DFT results

Crystal & Space group & Case & Method & Remark & Isotropic ⁶⁹Ga hyperfine coupling a [MHz] & Axial ⁶⁹Ga hyperfine coupling b (A∥ = a + 2b) [MHz] \\
\hline
wurtzite GaN & P63mc & Ca on Ga's site next to Ge on Ga's site, charge +1, spin 1/2, about C1 symmetry, nucleus: Ga with 4 N at 1.92 to 1.98 Å, 1.98 Å from the atom with the most spin & HSE06 hybrid DFT & the isotropic part lacks core polarization & -82.1 & -2.06 \\